DFT results

Compound; Symmetry; Method; Average volume per atom [A^3/atom]
Si2CN4; #41; GGA-PBEsol; 13